Calculated properties

brannerite-type ZnV2O6, substitutional Al on the Zn site, at the allowed chemical potentials that minimize its formation energy by r2SCAN with HSE06 band edges (remark: further charges may be stable) -> formation energy ΔEf with the Fermi level at the center of the bandgap -0.17 eV
TaVB3 [Cmcm], (010) surface, ending in V over B by DFT (r2SCAN) -> electron work function 3.79 eV
bixbyite In2O3 [Ia-3], Mo-Mg pair (Mo_In–Mg_In) by hybrid DFT (HSE06) (remark: the host may rearrange around Mg_In(+1)) -> binding energy (> 0 is attractive) for Fermi level at the host's own trapped hole's level 0.33 eV
hexagonal WC [P-6m2], neutral W vacancy, W-rich by DFT (r2SCAN) -> formation energy of the unrelaxed defect 7.39 eV, change in total magnetic moment 0.0 μ_B
4H-SiC, diffusion of Si-site Te via Si vacancies, 1+ charge state, unpaired electrons: 1 by hybrid DFT (HSE06) (remark: this method missed its lab check) -> energy barrier for diffusion within the (0 0 1) plane 6.12 eV
CrSe2 [P6_3/mmc] by r2SCAN+rVV10 -> layer thickness d (between outermost atomic centres) 3.15 Å, d_interlayer (bulk) 6.43 Å, nearest atom-pair distance across the interlayer gap 3.78 Å
KTlO2 [R-3m], (10-14) surface, ending in O over KTl by DFT (r2SCAN) -> out-of-plane displacement of outer oxygen atoms (positive away from the slab centre) -0.03 Å
ZrWMo [Imma], (0 1 1) face, half a layer of W termination above Zr by DFT (r2SCAN) -> mean tensile surface stress (τ11 + τ22)/2 1.9 N/m